Simulation summary

When Mo(CH2CHCH2)Cp(CO)2 adsorbed on Mo(110) precovered with 4.6 NH per nm² (1.75 nm² cell) is calculated with rev-vdW-DF2, the longest C-C bond length in the adsorbate is 1.51 Å and the largest C-O bond length inside the adsorbate is 1.38 Å.